Calculated properties

r2SCAN predicts that a Ga atom (bonded to 4 O; 2.42 Å from the defect) at interstitial H (charge -1; as a hydroxyl; nearest metals Ga at 2.4 Å, Zn at 2.5 Å, In at 3.1 Å, Ga at 3.4 Å and Zn at 3.6 Å) in amorphous InGaZnO4 of low density (5.53 g/cm³) (remark: not checked against measurements; a learned potential made the glass; metals trap two of the electrons, and in HSE06 such forms are almost never as stable as charge +1; includes a lasting rearrangement of the glass; without the cell's charged background, about 0.2 eV higher per unit of positive charge; with the core hole its sign may differ) has a Ga 1s BE shift (initial state only) vs. mean Ga BE of the defect-free film of 0.28 eV and a Ga 1s binding energy shift without final-state effects, relative to the same atom in the absence of the defect of 0.35 eV.